Calculated properties

ordered Sn0.125Ge0.25Si0.625 in No. 38 | DFT-HSE06 (remark: doubtful: it includes the strain energy of another functional's geometry) | mixing energy relative to Ge3Si5 and Sn3Si5 in the Amm2 structure 13.56 meV per atom